| Crystal | System | Method | Remark | Energy of the reaction-path starting point relative to the neutral site and HF at infinite separation [eV] | Energy of the transition state with respect to the neutral site plus free HF [eV] | Formation energy of the final state from the neutral site and gas-phase HF [eV] |
|---|---|---|---|---|---|---|
| normal Si-O bond near the amorphous SiO2/amorphous InGaZnO4 interface (model 2) | 2.1 Å into the amorphous SiO2 from interface 1, total charge 0, reaction: Si-O + HF → Si-F + H-O | RPBE | one path at one site in one model; may include a change elsewhere in the stack; not checked against measurements | 0.53 | 2.31 | 1.56 |
| O vacancy close to the Si(001)/SiO2 interface | 5.9 Å into the amorphous SiO2 from interface 1, total charge 0, reaction: Si-Si + HF → Si-F + H-Si | r2SCAN | one path at one site in one model; not checked against measurements | 0.66 | 1.31 | -1.30 |